{"formula": "Cu2GeSTe2(121)", "sg": "Imm2, #44", "xc": "r²SCAN", "specific surface energy [J/m²]": 0.38}
{"formula": "B2C2Ta3", "sg": "P-6m2, #187", "xc": "GGA-PBEsol", "calculated energy gap [eV]": 0.00}
{"formula": "Mo2C", "sg": "Pbcn", "case": "(110) surface", "xc": "r²SCAN", "vacuum work function [eV]": 3.80, "experimental value": "Mo2C (phase not stated): work function = 4.74 eV"}
{"formula": "GeS4Y2", "sg": "Fd-3m, #227", "xc": "r2SCAN+rVV10", "mean atomic volume [A^3/atom]": 25.3}
{"formula": "MnTi2N3", "sg": "Cm", "xc": "r²SCAN", "remark": "the magnetic order is undecided", "net magnetic moment μ [μB per atom]": 0.00}
{"formula": "SiSe2", "sg": "Pna21", "case": "(100) surface", "xc": "r²SCAN", "specific surface energy [J/m²]": 0.49}
{"formula": "LiNi4CrO6", "sg": "C2/m", "case": "(131) surface", "xc": "r²SCAN", "remark": "on (131), next to Ni and O", "Ea(H2(g) dissociative adsorption, r2SCAN) [eV]": 0.53, "ΔE‡_diss(H2*, r²SCAN) [eV]": 0.69, "H2 dissociation TS energy (r2SCAN) [eV]": 0.53, "r2SCAN energy of H2 fragments coadsorbed on neighboring sites [eV]": 0.42}
{"formula": "AsKMg", "sg": "P4/nmm, #129", "xc": "r2SCAN+rVV10", "net magnetic moment μ [μB per atom]": 0.00}
{"formula": "BIn2O12P3", "sg": "P63/m, #176", "case": "S substitutional on P (S_P)", "xc": "the study of a defect in HSE06 (with r2SCAN's lattice and size correction)", "HSE06 donor transition level of the dopant below the conduction-band minimum [eV]": 2.71, "HSE06 defect acceptor level above the VBM [eV]": 3.44, "depth of the deepest CTL from the closest band edge (HSE06 hybrid functional) [eV]": 2.71}
{"formula": "Ti8SnO", "sg": "C2221", "case": "(001) surface", "xc": "r²SCAN", "vacuum work function [eV]": 4.09}
{"formula": "GeTiY", "sg": "P4/nmm, #129", "xc": "GGA-PBEsol", "B0 [GPa]": 94}
{"formula": "Ba4Cu3O6Se", "sg": "Im-3m, #229", "xc": "r2SCAN+U", "B0 [GPa]": 97}